Simulation summary

According to r²SCAN, HfCoPt6 (Fm-3m) (remark: the magnetic order is undecided) has a net magnetization of 0.00 μB per atom.
At the r2SCAN+rVV10 level, Cs2SrF4 (I4/mmm) shows a net magnetization of 0.00 μB per atom.
At the r2SCAN+rVV10 level, Ca4SnSe5 (I4/m) shows a net magnetization of 0.00 μB per atom.
At the DFT-LDA level, MAB phase Mo2AlB2 shows a net magnetization of 0.00 μB per atom.
At the r²SCAN level, Th2S3F2 (Ia-3d) shows a net magnetization of 0.00 μB per atom.
According to PBE0, Cs2RbPb4CuF12 (C2/m) has a net magnetization of 0.00 μB per atom.
At the r²SCAN level, RaLaY4O8 (Pmn2_1) shows a net magnetization of 0.00 μB per atom.
According to r²SCAN, BaLa12Sn2MoO24 (P-1) (remark: the magnetic order is undecided) has a net magnetization of 0.10 μB per atom.
According to r²SCAN, Au2SnWO6 (C2) has a net magnetization of 0.00 μB per atom.
According to r²SCAN, Ni2Cu7Be8Sn (P4/nmm) (remark: the magnetic order is undecided) has a net magnetization of 0.00 μB per atom.
According to r²SCAN, Ti4Sn2O9 (P321) (remark: the magnetic order is undecided) has a net magnetization of 0.01 μB per atom.
At the r2SCAN+rVV10 level, BaBPO5 (P3_221) shows a net magnetization of 0.00 μB per atom.
At the r²SCAN level, Zr2O3 (P-3m1) shows a net magnetization of 0.00 μB per atom.
According to r²SCAN, ThCo2Sn (Fm-3m) has a net magnetization of 0.53 μB per atom.
At the r2SCAN+rVV10 level, CaSn2As2 (R-3m) shows a net magnetization of 0.00 μB per atom.
According to r2SCAN+U, Cu2TiO3 (C2/m) has a net magnetization of 0.00 μB per atom.